Computed values

trigonal SnIn4Mg7 [#164], neutral indium-site vacancy (V_In) (site 1 of 2), 48-atom cell, from the pure elements | r²SCAN+D3(BJ) (remark: doubtful) | formation enthalpy: 1.17 eV